{"formula": "amorphous In-Ga-Zn oxide (In:Ga:Zn = 3:1:1)", "case": "15 O atoms (those within 4 Å of the defect) at an O vacancy with one H 2.1 Å away (charge -1; as H on metal; the missing O was bonded to 1 In and 3 Zn; the metals nearest to the vacant site are Zn at 1.6 Å, Zn at 1.9 Å, In at 2.0 Å, Zn at 2.7 Å and Zn at 3.3 Å)", "xc": "DFT (r2SCAN)", "remark": "not checked against measurements; a learned potential made the glass; it may ionize in a larger cell; metals trap two of the electrons, and in HSE06 such forms are almost never as stable as charge +1; without the cell's charged background, about 0.2 eV higher per unit of positive charge", "mean initial-state O 1s core-level shift (CLS) in binding energy vs. the same atoms without the defect [eV]": -0.07}
{"formula": "amorphous Ga-Zn oxide (Ga:Zn = 1:5)", "case": "18 O atoms (those within 4 Å of the defect) at an O vacancy with one H 2.3 Å away (charge -1; as H on metal; the missing O was bonded to 2 Ga and 1 Zn; the metals nearest to the vacant site are Ga at 1.6 Å, Ga at 1.8 Å, Zn at 2.5 Å, Zn at 2.9 Å and Zn at 3.3 Å)", "xc": "DFT (r2SCAN)", "remark": "not checked against measurements; a learned potential made the glass; metals trap two of the electrons, and in HSE06 such forms are almost never as stable as charge +1; without the cell's charged background, about 0.2 eV higher per unit of positive charge", "mean initial-state O 1s core-level shift (CLS) in binding energy vs. the same atoms without the defect [eV]": -0.10}